Calculated properties

With HSE06 on r2SCAN geometries, we obtain for an O atom (bonded to 1 In, 1 Ga and 1 Zn at 1.86 to 2.22 Å) in amorphous InGaZnO4 (cooled at 270 K/ps) (defect-free, quenched sample 7) (remark: such values missed their lab check; a learned potential made the glass) a C_Q (e²qQ/h) of ¹⁷O of 4.11 MHz.